Simulation summary

At the r2SCAN level, the (001) face of silicon after addition of 1 Br, 1 P and 1 Si (structure no. 819220) shows an energy relative to the starting structure of -0.40 eV.